Formula & Space group & Case & Functional & Remark & WF [eV] & experimental value \\
\hline
MoSi2 (moly disilicide) & Pnma & (001) slab, 8.4 Å film & r²SCAN+SOC & - & 3.7 & MoSi2 (I4/mmm): work function = 4.5 eV (approximate mid-value of reported values) \\
CoSn4 intermetallic & P4/nbm & (100) slab, 12.4 Å film & r²SCAN+rVV10 & - & 4.3 & - \\
calcium gallium nitride Ca4Ga2N & I41/amd & (101) slab, 9.3 Å film & r2SCAN meta-GGA & - & 2.3 & - \\
Y2GeAs & - & (010)-oriented slab, about 11 Å thick (on the ordered crystal's own axes), with Sc for the outermost Y & HLE17 & doubtful: the run may have ended in a false, metastable or unconverged electronic or spin state & 5.3 & - \\
V2Sn intermetallic & I4/mmm & (101) slab, 6.1 Å film & DFT-LDA & - & 4.0 & - \\
titanium gallium carbide Ti2GaC & R-3m & (11-20) slab, 7.6 Å film & MS1 & - & 3.2 & - \\
Zr2TiCu & P4/mmm & (110) surface, 8.7 Å film & DFT (PBEsol) & - & 3.9 & - \\
Ta4CS5 & C2/m & (100) surface, 21.9 Å film & r2SCAN meta-GGA & doubtful & 4.1 & - \\
AgSn4 & P4/nbm & (101) surface, 4.4 Å film & DFT-LDA & - & 4.4 & - \\
AgZn4 & C2/m & (100) surface, 11.8 Å film & DFT (PBEsol) & - & 4.3 & - \\
Sc5NO5 & C2/m & (100) slab, 9.4 Å film & HSE06 hybrid DFT & - & 2.5 & - \\
PdGa3 intermetallic & - & (100)-oriented slab, about 8 Å thick, with Al for the outermost Ga & r2SCAN meta-GGA & - & 4.1 & - \\
SrCaAg intermetallic & C2/m & (110) slab, 4.0 Å film & HISS & - & 2.6 & - \\
Sc4CP2 & Pbam & (010) slab, 15.5 Å film & HSE06 hybrid DFT & - & 2.7 & - \\
yttrium niobium boride YNb2B6 & - & (10-10)-oriented slab, about 14 Å thick ({11-20} on the underlying hexagonal axes) & HISS & - & 5.3 & - \\
hafnium selenide Hf4Se & - & (100)-oriented slab, about 8 Å thick, with Sn for the outermost Hf & DFT (PBEsol) & - & 4.5 & - \\